Simulation summary

PBE predicts that Al2S3 (No. 12) has a density of 2.603 g/cm3, a ⟨d_NN⟩ of 2.291 Å, a lattice parameter along the a axis of 15.46 Å, a lattice constant b of 3.624 Å, a cell length c of 7.013 Å and a β angle of the conventional unit cell of 102.9 °. Experimentally, Al2S3 (wurtzite) has a density of 2550 kg/m³, or 2.55 g/cm³.